- polar Pca2₁ Hf0.5Zr0.5O2 containing Mg on 3.12% of cation sites together with compensating O-site vacancies on 1.56% of O sites, stress-free, one quasi-random Zr16Hf15MgO63 cell: r²SCAN (remark: not checked against measurements) bulk modulus K (VRH) 206 GPa, G_VRH 105 GPa
- amorphous Si4O5N2, one Xe atom, at one cell's lowest site, centred 3.16 Å from the nearest atom of the undisturbed glass, closest contact Xe to O 3.22 Å: rev-vdW-DF2 on r2SCAN+rVV10 geometries (remark: not checked against measurements; a learned potential made the glass) ΔE_sol (free gas → dissolved state, negative if exothermic) -0.14 eV
- low-density a-InGaZnO4 model with ρ = 5.24 g·cm⁻³, O atom (neighbours Ga at 1.80 Å (which has 4 O), Zn at 1.92 Å (4 O), Zn at 1.94 Å (2 O); 2.68 Å from the defect) at an O vacancy (charge 0; the missing O was bonded to 1 Ga and 2 Zn; nearest metals Zn at 1.4 Å, Zn at 1.6 Å, Ga at 1.6 Å, Zn at 3.5 Å and Ga at 3.6 Å), 1 eV broadening, energy scale calibrated to ZnO's measured peak: r2SCAN with a full core hole (remark: not checked against measurements; a learned potential made the glass) O K-edge XANES peak height (absolute cross section, peak 1 of 2) 0.99 Mb, O K-edge XAS peak cross-section (peak 2 of 2) 0.99 Mb
- the gas-phase dissociative electron attachment e⁻ + GeH(OH)2 → Ge(OH)2⁻ + H: B2GP-PLYP-D3(BJ)//ωB97X-D3(BJ) (remark: not checked against measurements) thermochemical threshold at 0 K 0.98 eV
- amorphous Ga-Zn-O with Ga:Zn = 5:1, H atom (neighbours Ga at 1.59 Å (which has 4 O), Ga at 2.15 Å (3 O); nearest O at 2.46 and 2.61 Å) at an O vacancy holding one H (charge -1; as H on metal; the missing O was bonded to 3 Ga; nearest metals Ga at 1.5 Å, Ga at 1.7 Å, Ga at 1.9 Å, Ga at 3.3 Å and Ga at 3.5 Å): LAK on r2SCAN geometries (remark: such values missed their lab check, which had only other elements; a learned potential made the glass; metals trap two of the electrons, and in HSE06 such forms are almost never as stable as charge +1) ²H quadrupole coupling C_Q (eQV_zz/h) 0.069 MHz, asymmetry parameter η of the electric field gradient tensor 0.13
- gas-phase reaction Al(C2H5)2(dmap) → AlH(C2H5)(dmap) + C2H4, dmap: 1-dimethylamino-2-propoxide: r2SCAN+rVV10//PBE0-D3(BJ) (remark: the same calculation in ωB97M-V missed its lab check) heat of reaction, ΔH, at 298 K 125.0 kJ/mol
- Al(C2H5)2(hfac) adsorbed on Al-terminated θ-CuAl2(001), hfac: hexafluoroacetylacetonate: rev-vdW-DF2 d_min(O–Al), adsorbate O to surface Al 1.93 Å, d_min(C–Al), adsorbate C to surface Al 2.21 Å, largest Al-C bond length inside the adsorbate 1.99 Å, longest carbon-carbon bond length in the adsorbate 1.54 Å, largest Al-O bond length inside the adsorbate 1.94 Å, largest O-C bond length inside the adsorbate 1.46 Å
- hydrolytic scission of the Si–Si bond of the silicon model cluster Si(SiH3)2(OH)-SiH3 in water with assistance from ethylenediamine (EDA), 3 further explicit waters, etchant at 1 mol/L, associative path: LC-ωPBE-D3(BJ)/SMD//B3LYP-D4 (remark: this method missed its lab check) Gibbs free energy barrier at 25 °C (largest rise from the reactants or any preceding minimum) 47.1 kJ/mol, per-bond log10 TST rate (rate in s⁻¹) for 1 M etchant at T = 25 °C 4.5